Formula  Symmetry  Case  Theory  Remark  Result
monoclinic zirconium oxide  P2_1/c  defect pair of nitrogen on the oxygen site and niobium on the zirconium site, charge -1, spin 1/2, on the O site with 4 Zr at a mean 2.21 Å, about C1 symmetry, nucleus: Nb with 6 O at 2.03 to 2.28 Å and 1 N at 2.04 Å, part of the defect and with the most spin  r²SCAN on HSE06 geometries  not checked against measurements  quadrupole coupling eQVzz/h of ⁹³Nb 81.9 MHz
alpha-quartz SiO2  P3221  B on Si's site next to S on O's site, charge 0, spin 1/2, about C1 symmetry, nucleus: O with 1 B at 1.37 Å and 1 Si at 1.60 Å, 2.96 Å from the atom with the most spin  r²SCAN on HSE06 geometries  -  quadrupole coupling eQVzz/h of ¹⁷O -6.13 MHz; net spin on the atom (in its Voronoi cell) 0.028 electrons
Mo(CO)6 on the Si-terminated (112) surface of tetragonal MoSi2 bearing 4.8 CH3 species per nm²  -  1.65 nm² cell  r²SCAN+rVV10//rev-vdW-DF2  the same calculation in rev-vdW-DF2 missed its lab check on clean surfaces; an adsorbed state may be short-lived; it binds differently on the clean surface  change in adsorption energy from the clean surface (positive if weaker) 0.23 eV
Si3H8* ⟶ SiH3SiH2* + SiH3* on Co/Si-terminated CoSi(100) with an Cl areal density of 8.5 atoms per nm²  -  1.17 nm² cell  rev-vdW-DF2  this method missed its lab check on clean surfaces' barriers; the surface itself rearranges; no saddle, and the path may rise further  energy of the proposed path's top relative to the gas-phase reactant 2.31 eV